r²SCAN+rVV10 run on Rh(111) at a terrace loading of 4.0 Br/nm², etch step *RhBr + *Br → RhBr2(g) (the Rh is an adatom, and takes Br from the terrace), 0.99 nm² slab cell (remark: not checked against measurements; another form of the site takes a further ligand with no barrier; r2SCAN+rVV10's magnetism here may be an artefact) finished: energy change of the surface reaction up to the adsorbed products, without desorption = -0.37 eV, reaction energy to the adsorbed product in its lowest form found = -0.45 eV
PBE0-D3(BJ) on r²SCAN+rVV10 geometries run on SiO₂ glass with six Si atoms per OH group (represented by Si₃₆O₇₅H₆), reaction Si-O + NH3 → Si-NH2 + H-O of one molecule with one Si-O bond, for one representative 1.62 Å Si–O bond, attacked Si coordinated by 4 O, leaving O by 2 Si, Si–O–Si angle 137° (remark: the same calculation in r2SCAN+rVV10 missed its lab check on reaction energies; the glass is a bond-switching model) finished: energy change on reaction, starting from the free gas and the gas-free glass (negative when favoured) = 0.64 eV
rev-vdW-DF2//r²SCAN+rVV10 run on bare AlAs(110), reaction Ga (adatom) + Al (top layer) → Ga (top layer) + Al (adatom) (an adatom's exchange into the top layer), in-plane supercell area 1.36 nm² (remark: not checked against measurements) finished: ΔrE = 0.69 eV
optB88-vdW//rev-vdW-DF2 run on bond-breaking step MoCl₂* → MoCl* + Cl* on iodine-precovered molybdenum (110), 6.2 I nm⁻², slab cell with a surface area of 1.12 nm² (remark: this method puts whole depositions too far uphill) finished: reaction energy for separately adsorbed reactants and products = -0.51 eV
r²SCAN+rVV10 run on H-covered 4H-SiC(000-1) with bilayer steps, apart from the reacting sites, reaction SiCl2(g) → SiCl2* (addition to dangling bonds; one Si atom bonds to the bare site) at a bare Si atom at a step's edge, neighbouring Si capped by H, 2.62 nm² simulation cell (remark: not checked against measurements) finished: reaction energy ΔE, separated reactants → product = -1.95 eV
rev-vdW-DF2//r²SCAN+rVV10 run on amorphous SiO₂ with 4.1 OH/nm², reaction [CHO2]* + Ru(tmm)(CO)3 → [CHO2]Ru(tmm)(CO)2* + CO (Ru(tmm)(CO)3 = tricarbonyl(trimethylenemethane)ruthenium) at a full inhibitor layer of HCOOH (bound by HCOOH + OH* → CHO2* + H2O; 4.1 per nm²), less one molecule per cell,, in-plane cell area 1.45 nm² (remark: not checked against measurements; one patch of a glass that a learned potential made; the slab has a lower form) finished: reaction energy from the separated reactants to the adsorbed products = 0.81 eV, reaction energy to the fully separated products, referenced to the separated reactants = 0.95 eV
RPBE//rev-vdW-DF2 run on elementary step MoOCl₂* + * → MoCl₂* + O* on Mo₅Si₃(110) with Si termination (remark: this method puts whole depositions too far uphill) finished: reaction energy for separately adsorbed reactants and products = -0.61 eV
r²SCAN+rVV10 run on amorphous Ta₂O₅ with 4.7 OH/nm², reaction O-H* + Ru(EtCp)2 → O-Ru(EtCp)* + EtCpH (Ru(EtCp)2 = bis(ethylcyclopentadienyl)ruthenium) at a full inhibitor layer of trimethoxy(propyl)silane (bound by Si(nPr)(OMe)3 + H* → SiC5H13O2* + CH4O; 1.6 per nm²), less one molecule per cell,, in-plane cell area 1.27 nm² (remark: not checked against measurements; one patch of a glass that a learned potential made; the slab has a lower form) finished: reaction energy from the separated reactants to the adsorbed products = -0.51 eV, reaction energy to the fully separated products, referenced to the separated reactants = 1.53 eV
r²SCAN+rVV10 run on amorphous MoO₃ surface bearing 4.1 OH groups per square nanometer, a model of the native oxide on Mo metal, reaction MoCl5 → MoCl4* + Cl*, in-plane cell area 1.46 nm² (remark: not checked against measurements; one patch of a glass that a learned potential made) finished: reaction energy with the products still adsorbed and the surface annealed, referenced to the separated reactants = -1.24 eV
RPBE//rev-vdW-DF2 run on the reaction Ir(MeCp)* → Ir(cyclo[C(CH2)CHCHCHCH])* + H* on Ir(111) (remark: this method puts whole depositions too far uphill) finished: reaction energy for separately adsorbed reactants and products = 0.49 eV
RPBE//rev-vdW-DF2 run on the reaction CH3CH* + O* → CH3C* + OH* on Ru(0001) (remark: not checked against measurements) finished: reaction energy for separately adsorbed reactants and products = -0.02 eV
rev-vdW-DF2 run on *Al(C₂H₅)F₂ → *Al(C₂H₅)F + *F on the Al/Rh-terminated RhAl(110) facet (remark: this method puts whole depositions too far uphill) finished: reaction energy for separately adsorbed reactants and products = 0.59 eV
RPBE//rev-vdW-DF2 run on IrF₆ + AlI₃ → IrF₅ + AlFI₃ reaction with all species adsorbed on Al/Ir-terminated IrAl(110) (remark: this method puts whole depositions too far uphill; the surface itself rearranges; a bond is so stretched that an adsorbate may be little more than its pieces) finished: reaction energy for separately adsorbed reactants and products = -2.96 eV
optB88-vdW//r²SCAN+rVV10 run on bare Cu(111), reaction HfCp(NMe2)3 → C11H22HfN3* + H* (by C-H scission; HfCp(NMe2)3 = (cyclopentadienyl)tris(dimethylamido)hafnium) at a full inhibitor layer of pyrrole (bound by pyrrole → C4H4N* + ½ H2; 4.0 per nm²), less one molecule per cell,, 1.48 nm² cell (remark: not checked against measurements; a product has no bond to the surface, and might desorb) finished: reaction energy from the separated reactants to the adsorbed products = -0.86 eV
ωB97M-V//r²SCAN+rVV10 run on amorphous Si3N4 with 4.3 NH2 and 4.3 NH per nm², reaction N-H* + HfCpCl3 → N-Hf(C5H5)Cl2* + HCl (HfCpCl3 = trichloro(cyclopentadienyl)hafnium), 1.16 nm² cell (remark: not checked against measurements; its edge-sharing tetrahedra may be unusually reactive; one patch of a glass that a learned potential made; the adsorbed by-product has given its proton to another atom; the slab has a lower form) finished: reaction energy from the separated reactants to the adsorbed products = -1.04 eV, desorption energy of the gaseous by-product = 0.63 eV
HSE06-D3(BJ)//r²SCAN+rVV10 run on Si(100)-(2×1), with one H on each dimer atom, reaction Si-H* + HfI4 → Si-HfI3* + HI, 1.18 nm² cell (remark: not checked against measurements) finished: reaction energy from the separated reactants to the adsorbed products = 0.33 eV, reaction energy to the fully separated products, referenced to the separated reactants = 0.86 eV, desorption energy of the gaseous by-product = 0.53 eV
r²SCAN+rVV10//rev-vdW-DF2 run on elementary step SiFI₃* + * → SiI₃* + F* on NiSi₂(111) with Si termination (remark: not checked against measurements) finished: reaction energy for separately adsorbed reactants and products = -1.18 eV
optB88-vdW//rev-vdW-DF2 run on surface reaction W(CH₃)* + H* = W* + CH₄* on the (110) facet of W (remark: this method puts whole depositions too far uphill) finished: reaction energy for separately adsorbed reactants and products = 0.44 eV
r²SCAN+rVV10//rev-vdW-DF2 run on Mo(NH₂)Br₂* + H* → Mo(NH₂)Br* + HBr* on the Mo/N-terminated β-Mo₂N(001) surface (remark: this method puts whole depositions too far uphill; the program warned about an electronic state) finished: reaction energy for separately adsorbed reactants and products = 1.86 eV
rev-vdW-DF2//r²SCAN+rVV10 run on amorphous Al₂O₃ with 7.2 OH/nm², reaction O-H* + Mo(NtBu)2(NMe2)2 → O-Mo(NtBu)2(NMe2)* + HNMe2 (Mo(NtBu)2(NMe2)2 = bis(tert-butylimido)bis(dimethylamido)molybdenum) at a full inhibitor layer of acetylacetone (enol) (bound by Hacac + OH* → C5H7O2* + H2O; 3.6 per nm²), in-plane cell area 1.11 nm² (remark: not checked against measurements; a surface atom is drawn up, over an unknown barrier; one patch of a glass that a learned potential made; the slab has a lower form) finished: reaction energy from the separated reactants to the adsorbed products = 0.30 eV, reaction energy to the fully separated products, referenced to the separated reactants = -0.08 eV
rev-vdW-DF2 run on reaction cyclo[CH2CH2CHCHCH]* → CpH* + H* on Ni/Si-terminated NiSi(010) (axes b < a < c) (remark: not checked against measurements) finished: reaction energy for separately adsorbed reactants and products = -0.38 eV
rev-vdW-DF2 run on SiCl₂SiCl₃ dissociation into SiCl₃ and SiCl₂ on the Si-terminated (011) surface of IrSi (lattice axes b < a < c) (remark: not checked against measurements) finished: reaction energy for separately adsorbed reactants and products = -1.36 eV
optB88-vdW//rev-vdW-DF2 run on the reaction SiH2SiH2* → 2 SiH2* on Si-terminated C49-TiSi2(021) (axes a < c < b) (remark: not checked against measurements) finished: reaction energy for separately adsorbed reactants and products = 0.54 eV
rev-vdW-DF2//r²SCAN+rVV10 run on (NH₂ + H)/AlN(10-10) at a coverage of one NH₂ on each surface Al and one H on each surface N, reaction N-AlMe2* + H → N-AlMe(CH2)* + H2 (hydrogen abstraction by a radical; following N-H* + AlMe3 → N-AlMe2* + CH4; the grafted Al is bonded to one N and one NH2 of the surface), A_cell = 0.93 nm² (remark: not checked against measurements) finished: E_rxn (non-interacting reactants to non-interacting products) = -0.38 eV, E(adsorbed products before desorption) − E(separated reactants) = -0.43 eV, desorption energy of the gas-phase product = 0.04 eV